Calculated properties

monoclinic Sn2GeS2Se4 (C2/m), nanosheet, 2 layers by rVV10 → electron affinity 5.8 eV